formula, case, functional, remark, result
(0001)-oriented β-Si3N4 surface functionalized with chlorine at 6.0 atoms/nm² and NH at 6.0 groups/nm², "reaction aniline → NHPh* + H* (by N-H scission, opening one of the surface's Si-N bonds), 1.50 nm² cell", ωB97M-V//r²SCAN+rVV10, not checked against measurements, "reaction energy with the products still adsorbed, referenced to the separated reactants 0.88 eV"
Cu(111) with a terrace I coverage of 1.1 nm⁻², "etch step *Cu + *I → CuI(g) (the Cu is an adatom, and takes I from the terrace), 0.88 nm² cell", rev-vdW-DF2//r²SCAN+rVV10, not checked against measurements, "reaction energy with the separated products as the final state 2.50 eV; energy of reaction to the adsorbed products, desorption energy not included -0.08 eV; energy change on desorption of the gaseous product 2.58 eV"
hydrogenation of hfac* by CH3CH2OH* to hfacH* and CH3CH2O* on Ru(0001), "Hhfac: hexafluoroacetylacetone (enol), hfac: hexafluoroacetylacetonate", r²SCAN+rVV10//rev-vdW-DF2, not checked against measurements, ΔE of reaction with adsorbates at infinite separation -0.28 eV
amorphous HfO2 with 6.7×10¹⁴ OH/cm², "reaction MoCl5 → MoCl4* + Cl* at a full inhibitor layer of 3-hexyne (bound by hexyne + H* → C6H11*; 2.5 per nm²), 1.19 nm² cell", r²SCAN+rVV10, not checked against measurements; in the adsorbed product the ligand only bridges to the surface; includes a rearrangement of the surface; one patch of a glass that a learned potential made, "reaction energy with the products still adsorbed, referenced to the separated reactants -1.94 eV"
reaction RhO(EtCp)* → RhO* + (EtCp)* on Rh(211), -, r²SCAN+rVV10//rev-vdW-DF2, this method puts whole depositions too far uphill; a bond is so stretched that an adsorbate may be little more than its pieces; the slab's lower magnetic state isn't used, ΔE of reaction with adsorbates at infinite separation -0.04 eV
TiI2(ads) → TiI(ads) + I(ads) on Al-terminated γ-TiAl(110), -, rev-vdW-DF2, this method puts whole depositions too far uphill, ΔE of reaction with adsorbates at infinite separation 0.63 eV
"methylated amorphous SiO2 (a model of SiOCH), with 2.8 Si-CH3 and 1.4 OH per nm²", "reaction O-H* + Ru(cymene)(chd) → O-Ru(chd)(cymene·H)* (Ru(cymene)(chd) = (1,3-cyclohexadiene)(p-cymene)ruthenium), 1.45 nm² cell", rev-vdW-DF2//r²SCAN+rVV10, not checked against measurements; one patch of a glass that a learned potential made; the slab may have a lower form, "reaction energy with the products still adsorbed, referenced to the separated reactants -0.11 eV"
reaction Mo((CH3)3CN)2(N(CH3)2)2* + H* → Mo((CH3)3CN)2(N(CH3)2)* + HN(CH3)2* on Mo(321), -, optB88-vdW//rev-vdW-DF2, this method puts whole depositions too far uphill, ΔE of reaction with adsorbates at infinite separation -1.28 eV
hydroxylated (0001) surface of α-Al2O3 with a bridging OH density of 15.3 nm⁻², "reaction O-H* + O-ZnEt* → (O)2Zn* + C2H6 (later ligand exchange; following O-H* + ZnEt2 → O-ZnEt* + C2H6; the grafted Zn is bonded to one O and two OH of the surface), 1.37 nm² cell", RPBE//r²SCAN+rVV10, not checked against measurements, "energy change of reaction, final state = separated products 0.23 eV; E_rxn, adsorbed final state, no desorption 0.38 eV; ΔE_des of the gaseous product -0.15 eV"
CH2CHC* → CHCHC* + H* on the Si/Ti-terminated C54-TiSi2(131) surface (lattice parameters a < b < c), -, rev-vdW-DF2, not checked against measurements, ΔE of reaction with adsorbates at infinite separation 0.23 eV
bare tungsten(110), "reaction Hf(MeCp)2Me(OMe) → C14H19HfO* + H* (by C-H scission; Hf(MeCp)2Me(OMe) = methoxo(methyl)bis(methylcyclopentadienyl)hafnium), 1.13 nm² cell", RPBE//r²SCAN+rVV10, not checked against measurements, "reaction energy with the products still adsorbed, referenced to the separated reactants -0.22 eV"
the reaction Ir(acac)3* + O* → Ir(CH3C(O)CC(CH3)O)(acac)2* + OH* on Ir(111), acac: acetylacetonate, RPBE//rev-vdW-DF2, this method puts whole depositions too far uphill, ΔE of reaction with adsorbates at infinite separation 0.27 eV